{"compound": "low-density non-crystalline InGaZnO4 (mass density 5.24 g/cm³)", "system": "O atom (neighbours Ga at 1.84 Å (which has 4 O), Zn at 1.94 Å (4 O), In at 2.05 Å (3 O); 3.66 Å from the defect) at an O vacancy holding one H (charge 0; as H on metal; the missing O was bonded to 2 In and 2 Zn; nearest metals Zn at 1.8 Å, Zn at 2.0 Å, Ga at 3.3 Å, In at 3.3 Å and In at 3.4 Å)", "method": "DFT-r2SCAN", "remark": "not checked against measurements; a learned potential made the glass; it may ionize in a larger cell; this form is never the stable one in HSE06", "isotropic ¹⁷O hyperfine constant a_iso [MHz]": -77.0, "smallest-magnitude principal value of the ¹⁷O hyperfine tensor [MHz]": -61.0, "intermediate-magnitude principal component of the oxygen-17 hyperfine interaction [MHz]": -61.0, "principal ¹⁷O HFCC (largest in magnitude) [MHz]": -109}